Q: What does scalar-relativistic CCSD(T) give for the Br + Ru system (two neutral atoms in free space) (lowest-energy state found, with respect to the isolated atoms) (remark: not checked against measurements)?
A: The interaction energy at a separation of 1.6 Å is 9.020 eV, the interaction energy at a separation of 1.8 Å is 1.180 eV, the interaction energy at a separation of 2 Å is -1.962 eV and the interaction energy at a separation of 2.2 Å is -3.020 eV.

Q: What does scalar-relativistic Hartree-Fock give for the Y + W system (two neutral atoms in free space) (lowest-energy state found, with respect to the isolated atoms) (remark: not checked against measurements)?
A: The interaction energy at a separation of 0.35 Å is 9745.9 eV, the interaction energy at a separation of 0.4 Å is 6695.8 eV, the interaction energy at a separation of 0.45 Å is 4713.0 eV, the interaction energy at a separation of 0.5 Å is 3338.7 eV, the interaction energy at a separation of 0.6 Å is 1751.6 eV and the interaction energy at a separation of 0.7 Å is 999.3 eV.

Q: What does scalar-relativistic PBE0 give for the Zn + Rh system (two neutral atoms in free space) (lowest-energy state found, with respect to the isolated atoms) (remark: not checked against measurements)?
A: The interaction energy at a separation of 0.7 Å is 599.5 eV, the interaction energy at a separation of 0.8 Å is 355.6 eV, the interaction energy at a separation of 0.9 Å is 219.9 eV, the interaction energy at a separation of 1 Å is 138.2 eV, the interaction energy at a separation of 1.1 Å is 87.39 eV and the interaction energy at a separation of 1.2 Å is 55.56 eV.

Task: estimate the scalar-relativistic r2SCAN result for the N + Ti system (two neutral atoms in free space) (lowest-energy state found, with respect to the isolated atoms) (remark: not checked against measurements).
Answer: interaction energy at a separation of 0.35 Å 962.9 eV, interaction energy at a separation of 0.4 Å 697.8 eV, interaction energy at a separation of 0.45 Å 518.9 eV, interaction energy at a separation of 0.5 Å 387.1 eV and interaction energy at a separation of 0.6 Å 211.1 eV

Task: estimate the scalar-relativistic Hartree-Fock result for the Ru + Os system (two neutral atoms in free space) (lowest-energy state found, with respect to the isolated atoms) (remark: not checked against measurements).
Answer: interaction energy at a separation of 0.4 Å 7591.7 eV, interaction energy at a separation of 0.45 Å 5266.7 eV, interaction energy at a separation of 0.5 Å 3721.8 eV, interaction energy at a separation of 0.6 Å 2005.2 eV, interaction energy at a separation of 0.7 Å 1150.6 eV and interaction energy at a separation of 0.8 Å 671.5 eV

Task: estimate the scalar-relativistic ωB97M-V result for the F + Cl system (two neutral atoms in free space) (lowest-energy state found, with respect to the isolated atoms) (remark: not checked against measurements).
Answer: interaction energy at a separation of 0.1 Å 11322.4 eV, interaction energy at a separation of 0.125 Å 7950.4 eV, interaction energy at a separation of 0.15 Å 5870.6 eV, interaction energy at a separation of 0.2 Å 3478.7 eV, interaction energy at a separation of 0.25 Å 2192.6 eV and interaction energy at a separation of 0.3 Å 1451.3 eV

Task: estimate the scalar-relativistic r2SCAN result for the Te + Ir system (two neutral atoms in free space) (lowest-energy state found, with respect to the isolated atoms) (remark: not checked against measurements).
Answer: interaction energy at a separation of 0.9 Å 503.3 eV, interaction energy at a separation of 1 Å 318.8 eV and interaction energy at a separation of 1.1 Å 204.2 eV

Task: estimate the scalar-relativistic MP2 result for an isolated system of two neutral cobalt atoms (lowest-energy state found, with respect to the isolated atoms) (remark: not checked against measurements; far from CCSD(T), as second order isn't enough).
Answer: interaction energy at a separation of 1.8 Å -2.788 eV

Task: estimate the scalar-relativistic CCSD(T) result for an isolated pair of neutral S and Se atoms (lowest electronic state found, relative to the separate atoms) (remark: not checked against measurements).
Answer: interaction energy at a separation of 0.4 Å 1980.9 eV, interaction energy at a separation of 0.45 Å 1465.4 eV, interaction energy at a separation of 0.5 Å 1093.4 eV, interaction energy at a separation of 0.6 Å 602.9 eV, interaction energy at a separation of 0.7 Å 353.9 eV and interaction energy at a separation of 0.8 Å 222.4 eV

Task: estimate the scalar-relativistic CCSD(T) result for the Ga + Tl system (two neutral atoms in free space) (lowest-energy state found, with respect to the isolated atoms) (remark: not checked against measurements; lacks spin-orbit coupling, which matters here).
Answer: interaction energy at a separation of 1.1 Å 133.6 eV, interaction energy at a separation of 1.2 Å 84.35 eV, interaction energy at a separation of 1.3 Å 53.71 eV, interaction energy at a separation of 1.4 Å 34.39 eV, interaction energy at a separation of 1.5 Å 22.02 eV and interaction energy at a separation of 1.6 Å 14.00 eV

Task: estimate the scalar-relativistic r2SCAN result for the V + La system (two neutral atoms in free space) (lowest-energy state found, with respect to the isolated atoms) (remark: not checked against measurements; r2SCAN's free V atom has a configuration that isn't the lowest in CCSD(T); r2SCAN's free La atom has a configuration that isn't the lowest in CCSD(T)).
Answer: interaction energy at a separation of 1.6 Å 6.939 eV, interaction energy at a separation of 1.8 Å 0.654 eV, interaction energy at a separation of 2 Å -1.421 eV and interaction energy at a separation of 2.2 Å -1.963 eV

Q: What does scalar-relativistic PBE0 give for an isolated pair of neutral Ne and Rh atoms (lowest electronic state found, relative to the separate atoms) (remark: not checked against measurements)?
A: The interaction energy at a separation of 1.1 Å is 44.95 eV, the interaction energy at a separation of 1.2 Å is 28.63 eV, the interaction energy at a separation of 1.3 Å is 18.18 eV, the interaction energy at a separation of 1.4 Å is 11.46 eV, the interaction energy at a separation of 1.5 Å is 7.296 eV and the interaction energy at a separation of 1.6 Å is 4.741 eV.

Task: estimate the scalar-relativistic r2SCAN result for the Ca + Zn system (two neutral atoms in free space) (lowest-energy state found, with respect to the isolated atoms) (remark: not checked against measurements).
Answer: interaction energy at a separation of 1.8 Å 5.276 eV, interaction energy at a separation of 2 Å 2.997 eV, interaction energy at a separation of 2.2 Å 1.665 eV, interaction energy at a separation of 2.4 Å 0.952 eV, interaction energy at a separation of 2.6 Å 0.555 eV and interaction energy at a separation of 2.8 Å 0.194 eV

Task: estimate the scalar-relativistic ωB97M-V result for the Cu + Pt system (two neutral atoms in free space) (lowest-energy state found, with respect to the isolated atoms) (remark: not checked against measurements; lacks spin-orbit coupling, which matters here).
Answer: interaction energy at a separation of 1 Å 163.4 eV, interaction energy at a separation of 1.1 Å 101.2 eV, interaction energy at a separation of 1.2 Å 63.04 eV, interaction energy at a separation of 1.3 Å 39.22 eV, interaction energy at a separation of 1.4 Å 23.98 eV and interaction energy at a separation of 1.5 Å 14.11 eV

Q: What does scalar-relativistic LDA give for the He + Cd system (two neutral atoms in free space) (lowest-energy state found, with respect to the isolated atoms) (remark: not checked against measurements)?
A: The interaction energy at a separation of 0.7 Å is 77.56 eV, the interaction energy at a separation of 0.8 Å is 49.46 eV, the interaction energy at a separation of 0.9 Å is 32.04 eV, the interaction energy at a separation of 1 Å is 20.94 eV, the interaction energy at a separation of 1.1 Å is 13.84 eV and the interaction energy at a separation of 1.2 Å is 9.275 eV.

Task: estimate the scalar-relativistic PBE0 result for an isolated system of two neutral argon atoms (lowest-energy state found, with respect to the isolated atoms) (remark: the same calculation in r2SCAN missed its lab check on noble gases' repulsion below 80 eV).
Answer: interaction energy at a separation of 2.8 Å 0.249 eV, interaction energy at a separation of 3 Å 0.111 eV and interaction energy at a separation of 3.25 Å 0.036 eV